Computed values

Ti3P-type Nb3Si (space group P42/n) was studied in DFT (PBEsol), where its temperature coefficient of resistivity at 300 K equals 0.37 % per K, its ρ(77 K) equals 16 μΩ cm, its 8 nm wire resistivity at 300 K along the best of three axes equals 140 μΩ cm, its current-weighted carrier mean free path ℓ (300 K) equals 2.7 nm, its τ_Drude (300 K) equals 9.8 fs and its Wiedemann–Franz estimate of κ_e at T = 300 K equals 6.6 W/m·K.

Within r2SCAN meta-GGA, yttrium platinum borocarbide (space group No. 139) is found to have a temperature coefficient of resistivity at 300 K of 0.39 % per K, a ρ(77 K) of 6.7 μΩ cm, a 8 nm wire resistivity at 300 K along the best of three axes of 58 μΩ cm, a current-weighted carrier mean free path ℓ (300 K) of 3.5 nm, a τ_Drude (300 K) of 3.9 fs and a Wiedemann–Franz estimate of κ_e at T = 300 K of 16 W/m·K.

ErNi2P2 (space group No. 139) was studied in r2SCAN meta-GGA, where its temperature coefficient of resistivity at 300 K equals 0.38 % per K, its ρ(77 K) equals 2.3 μΩ cm, its 8 nm wire resistivity at 300 K along the best of three axes equals 26 μΩ cm, its current-weighted carrier mean free path ℓ (300 K) equals 9.9 nm, its τ_Drude (300 K) equals 15 fs and its Wiedemann–Franz estimate of κ_e at T = 300 K equals 42 W/m·K.

Within r2SCAN meta-GGA, ErGa3 (space group No. 221) is found to have a temperature coefficient of resistivity at 300 K of 0.35 % per K, a ρ(77 K) of 2.8 μΩ cm, a 8 nm wire resistivity at 300 K along the best of three axes of 27 μΩ cm, a current-weighted carrier mean free path ℓ (300 K) of 7.1 nm, a τ_Drude (300 K) of 6.2 fs and a Wiedemann–Franz estimate of κ_e at T = 300 K of 51 W/m·K.

NiAs-type TiAs (space group P63/mmc) was studied in r2SCAN meta-GGA, where its temperature coefficient of resistivity at 300 K equals 0.38 % per K, its ρ(77 K) equals 4.0 μΩ cm, its 8 nm wire resistivity at 300 K along the best of three axes equals 28 μΩ cm, its current-weighted carrier mean free path ℓ (300 K) equals 4.2 nm, its τ_Drude (300 K) equals 12 fs and its Wiedemann–Franz estimate of κ_e at T = 300 K equals 22 W/m·K.

Within r2SCAN meta-GGA, SrPd2Al (space group No. 59) is found to have a temperature coefficient of resistivity at 300 K of 0.36 % per K, a ρ(77 K) of 1.9 μΩ cm, a 8 nm wire resistivity at 300 K along the best of three axes of 19 μΩ cm, a current-weighted carrier mean free path ℓ (300 K) of 16 nm, a τ_Drude (300 K) of 21 fs and a Wiedemann–Franz estimate of κ_e at T = 300 K of 67 W/m·K.

Zr3C2N (space group No. 164) was studied in r2SCAN meta-GGA, where its temperature coefficient of resistivity at 300 K equals 0.50 % per K, its ρ(77 K) equals 0.70 μΩ cm, its 8 nm wire resistivity at 300 K along the best of three axes equals 28 μΩ cm, its current-weighted carrier mean free path ℓ (300 K) equals 14 nm, its τ_Drude (300 K) equals 15 fs and its Wiedemann–Franz estimate of κ_e at T = 300 K equals 60 W/m·K.

Within r2SCAN meta-GGA, Zr4InSnC2 (space group No. 187) is found to have a temperature coefficient of resistivity at 300 K of 0.39 % per K, a ρ(77 K) of 2.9 μΩ cm, a 8 nm wire resistivity at 300 K along the best of three axes of 28 μΩ cm, a current-weighted carrier mean free path ℓ (300 K) of 9.8 nm, a τ_Drude (300 K) of 16 fs and a Wiedemann–Franz estimate of κ_e at T = 300 K of 35 W/m·K.

Within PBEsol+SOC, NiAs-type IrSn is found to have a temperature coefficient of resistivity at 300 K of 0.34 % per K, a ρ(77 K) of 2.7 μΩ cm, a 8 nm wire resistivity at 300 K along the best of three axes of 21 μΩ cm, a current-weighted carrier mean free path ℓ (300 K) of 9.5 nm, a τ_Drude (300 K) of 11 fs and a Wiedemann–Franz estimate of κ_e at T = 300 K of 57 W/m·K.

ErMgSn (space group No. 139) was studied in r2SCAN meta-GGA, where its temperature coefficient of resistivity at 300 K equals 0.35 % per K, its ρ(77 K) equals 4.2 μΩ cm, its 8 nm wire resistivity at 300 K along the best of three axes equals 42 μΩ cm, its current-weighted carrier mean free path ℓ (300 K) equals 12 nm, its τ_Drude (300 K) equals 19 fs and its Wiedemann–Franz estimate of κ_e at T = 300 K equals 30 W/m·K.

La2NiSb4 (space group P-4m2) was studied in PBEsol+SOC, where its temperature coefficient of resistivity at 300 K equals 0.35 % per K, its ρ(77 K) equals 8.1 μΩ cm, its 8 nm wire resistivity at 300 K along the best of three axes equals 46 μΩ cm, its current-weighted carrier mean free path ℓ (300 K) equals 5.4 nm, its τ_Drude (300 K) equals 11 fs and its Wiedemann–Franz estimate of κ_e at T = 300 K equals 18 W/m·K.

ordered Ta0.5Nb0.5Pt (space group No. 65) was studied in PBEsol+SOC, where its temperature coefficient of resistivity at 300 K equals 0.36 % per K, its ρ(77 K) equals 1.6 μΩ cm, its 8 nm wire resistivity at 300 K along the best of three axes equals 15 μΩ cm, its current-weighted carrier mean free path ℓ (300 K) equals 8.7 nm, its τ_Drude (300 K) equals 12 fs and its Wiedemann–Franz estimate of κ_e at T = 300 K equals 68 W/m·K.

Within r2SCAN meta-GGA, SrCoB (space group No. 129) is found to have a temperature coefficient of resistivity at 300 K of 0.43 % per K, a ρ(77 K) of 2.1 μΩ cm, a 8 nm wire resistivity at 300 K along the best of three axes of 38 μΩ cm, a current-weighted carrier mean free path ℓ (300 K) of 33 nm, a τ_Drude (300 K) of 75 fs and a Wiedemann–Franz estimate of κ_e at T = 300 K of 39 W/m·K.

Within r2SCAN meta-GGA, Zr6N (space group No. 162) is found to have a temperature coefficient of resistivity at 300 K of 0.36 % per K, a ρ(77 K) of 14 μΩ cm, a 8 nm wire resistivity at 300 K along the best of three axes of 100 μΩ cm, a current-weighted carrier mean free path ℓ (300 K) of 3.5 nm, a τ_Drude (300 K) of 8.9 fs and a Wiedemann–Franz estimate of κ_e at T = 300 K of 8.1 W/m·K.

Within r2SCAN meta-GGA, BaAg2 (space group No. 191) is found to have a temperature coefficient of resistivity at 300 K of 0.34 % per K, a ρ(77 K) of 3.2 μΩ cm, a 8 nm wire resistivity at 300 K along the best of three axes of 29 μΩ cm, a current-weighted carrier mean free path ℓ (300 K) of 17 nm, a τ_Drude (300 K) of 21 fs and a Wiedemann–Franz estimate of κ_e at T = 300 K of 52 W/m·K.

ordered TiSb0.5P0.5 (space group No. 194) was studied in r2SCAN meta-GGA, where its temperature coefficient of resistivity at 300 K equals 0.40 % per K, its ρ(77 K) equals 2.9 μΩ cm, its 8 nm wire resistivity at 300 K along the best of three axes equals 64 μΩ cm, its current-weighted carrier mean free path ℓ (300 K) equals 12 nm, its τ_Drude (300 K) equals 31 fs and its Wiedemann–Franz estimate of κ_e at T = 300 K equals 23 W/m·K.